Simulation summary

According to revPBE, CdSrAsBr in Pmm2 (using the SrCdAsI cell parameters) has a calculated smallest direct gap of 1.486 eV.